formula; case; theory; remark; result
Ni + Br system (two neutral atoms in free space); unrestricted formalism, lowest electronic state obtained; scalar-relativistic Hartree-Fock; unlike r2SCAN's; "net number of unpaired spins (0.4 Å apart) 5; net number of unpaired spins (1.8 Å apart) 3; net number of unpaired spins (2 Å apart) 3"
Ni + In system (two neutral atoms in free space); unrestricted formalism, lowest electronic state obtained; scalar-relativistic r2SCAN; -; net number of unpaired spins (2.2 Å apart) 1
Ru + Xe system (two neutral atoms in free space); unrestricted formalism, lowest electronic state obtained; scalar-relativistic LDA; unlike r2SCAN's; "net number of unpaired spins (0.5 Å apart) 2; net number of unpaired spins (2.6 Å apart) 2"
H + Ir system (two neutral atoms in free space); unrestricted formalism, lowest electronic state obtained; scalar-relativistic r2SCAN; spin-contaminated, so the true ground state's may differ; "net number of unpaired spins (0.6 Å apart) 0.00; net number of unpaired spins (0.7 Å apart) 0.00; net number of unpaired spins (0.8 Å apart) 0.00"
Rb + Ir system (two neutral atoms in free space); unrestricted formalism, lowest electronic state obtained; scalar-relativistic PBE0; unlike r2SCAN's; net number of unpaired spins (2 Å apart) 0.00
an isolated pair of neutral Br and In atoms; lowest electronic state found, spin-unrestricted; scalar-relativistic r2SCAN; -; "net number of unpaired spins (1.4 Å apart) 0.00; net number of unpaired spins (1.5 Å apart) 0.00; net number of unpaired spins (1.6 Å apart) 0.00; net number of unpaired spins (1.8 Å apart) 0.00; net number of unpaired spins (2 Å apart) 0.00; net number of unpaired spins (2.2 Å apart) 0.00"
Y + Bi system (two neutral atoms in free space); unrestricted formalism, lowest electronic state obtained; scalar-relativistic Hartree-Fock; unlike r2SCAN's; "net number of unpaired spins (0.35 Å apart) 2; net number of unpaired spins (0.4 Å apart) 4; net number of unpaired spins (1.8 Å apart) 2"
Rb + Hg system (two neutral atoms in free space); unrestricted formalism, lowest electronic state obtained; scalar-relativistic r2SCAN; -; "net number of unpaired spins (0.8 Å apart) 1; net number of unpaired spins (0.9 Å apart) 1; net number of unpaired spins (1 Å apart) 1; net number of unpaired spins (1.1 Å apart) 1; net number of unpaired spins (1.2 Å apart) 1; net number of unpaired spins (1.3 Å apart) 1"
isolated Be⁰–Be⁰ atom pair; unrestricted formalism, lowest electronic state obtained; scalar-relativistic r2SCAN; -; "net number of unpaired spins (0.05 Å apart) 2; net number of unpaired spins (0.07 Å apart) 2; net number of unpaired spins (0.1 Å apart) 2; net number of unpaired spins (0.125 Å apart) 2; net number of unpaired spins (0.15 Å apart) 2; net number of unpaired spins (0.2 Å apart) 2"
N + Sc system (two neutral atoms in free space); unrestricted formalism, lowest electronic state obtained; scalar-relativistic MP2; "less sure, as one determinant describes the pair poorly; unlike r2SCAN's"; net number of unpaired spins (0.9 Å apart) 2
an isolated pair of neutral Zn and Sr atoms; lowest electronic state found, spin-unrestricted; scalar-relativistic r2SCAN; -; "net number of unpaired spins (3.25 Å apart) 0.00; net number of unpaired spins (3.5 Å apart) 0.00"
O + Cr system (two neutral atoms in free space); unrestricted formalism, lowest electronic state obtained; scalar-relativistic r2SCAN; -; "net number of unpaired spins (0.125 Å apart) 2; net number of unpaired spins (0.15 Å apart) 2; net number of unpaired spins (0.2 Å apart) 0.00; net number of unpaired spins (0.25 Å apart) 0.00; net number of unpaired spins (0.3 Å apart) 0.00; net number of unpaired spins (0.35 Å apart) 0.00"
Cr + Ba system (two neutral atoms in free space); unrestricted formalism, lowest electronic state obtained; scalar-relativistic LDA; unlike r2SCAN's; "net number of unpaired spins (1.3 Å apart) 2; net number of unpaired spins (1.4 Å apart) 2; net number of unpaired spins (1.5 Å apart) 2; net number of unpaired spins (1.6 Å apart) 2"
Br + Lu system (two neutral atoms in free space); unrestricted formalism, lowest electronic state obtained; scalar-relativistic CCSD(T); unlike r2SCAN's; net number of unpaired spins (1 Å apart) 2
an isolated pair of neutral In and Sn atoms; lowest electronic state found, spin-unrestricted; scalar-relativistic r2SCAN; -; "net number of unpaired spins (1.5 Å apart) 1; net number of unpaired spins (1.6 Å apart) 1; net number of unpaired spins (1.8 Å apart) 1; net number of unpaired spins (2 Å apart) 1; net number of unpaired spins (2.2 Å apart) 3; net number of unpaired spins (2.4 Å apart) 3"
an isolated pair of neutral Ti and Nb atoms; lowest electronic state found, spin-unrestricted; scalar-relativistic CCSD(T); unlike r2SCAN's; net number of unpaired spins (1.6 Å apart) 3
an isolated pair of neutral As and I atoms; lowest electronic state found, spin-unrestricted; scalar-relativistic PBE0; unlike r2SCAN's; "net number of unpaired spins (0.35 Å apart) 2; net number of unpaired spins (0.4 Å apart) 2; net number of unpaired spins (0.45 Å apart) 4"
He + Ga system (two neutral atoms in free space); unrestricted formalism, lowest electronic state obtained; scalar-relativistic r2SCAN; -; "net number of unpaired spins (0.7 Å apart) 1; net number of unpaired spins (0.8 Å apart) 1; net number of unpaired spins (0.9 Å apart) 1; net number of unpaired spins (1 Å apart) 1; net number of unpaired spins (1.1 Å apart) 1; net number of unpaired spins (1.2 Å apart) 1"
an isolated pair of neutral Mg atoms; lowest electronic state found, spin-unrestricted; scalar-relativistic ωB97M-V; unlike r2SCAN's; "net number of unpaired spins (1.8 Å apart) 0.00; net number of unpaired spins (2 Å apart) 0.00"
an isolated pair of neutral B and Ca atoms; lowest electronic state found, spin-unrestricted; scalar-relativistic r2SCAN; -; "net number of unpaired spins (1.4 Å apart) 1; net number of unpaired spins (1.5 Å apart) 1; net number of unpaired spins (1.6 Å apart) 1; net number of unpaired spins (1.8 Å apart) 3; net number of unpaired spins (2 Å apart) 3; net number of unpaired spins (2.2 Å apart) 3"
an isolated pair of neutral Te and Lu atoms; lowest electronic state found, spin-unrestricted; scalar-relativistic CCSD(T); unlike r2SCAN's; "net number of unpaired spins (1 Å apart) 1; net number of unpaired spins (1.3 Å apart) 1"
Co + As system (two neutral atoms in free space); unrestricted formalism, lowest electronic state obtained; scalar-relativistic ωB97M-V; unlike r2SCAN's; "net number of unpaired spins (0.4 Å apart) 0.00; net number of unpaired spins (0.45 Å apart) 0.00; net number of unpaired spins (2 Å apart) 2"
K + Kr system (two neutral atoms in free space); unrestricted formalism, lowest electronic state obtained; scalar-relativistic r2SCAN; -; "net number of unpaired spins (0.25 Å apart) 1; net number of unpaired spins (0.3 Å apart) 1; net number of unpaired spins (0.35 Å apart) 1; net number of unpaired spins (0.4 Å apart) 1; net number of unpaired spins (0.45 Å apart) 1; net number of unpaired spins (0.5 Å apart) 1"
an isolated pair of neutral As and Xe atoms; lowest electronic state found, spin-unrestricted; scalar-relativistic r2SCAN; -; "net number of unpaired spins (0.3 Å apart) 3; net number of unpaired spins (0.35 Å apart) 1; net number of unpaired spins (0.4 Å apart) 3; net number of unpaired spins (0.45 Å apart) 3; net number of unpaired spins (0.6 Å apart) 5; net number of unpaired spins (0.7 Å apart) 3"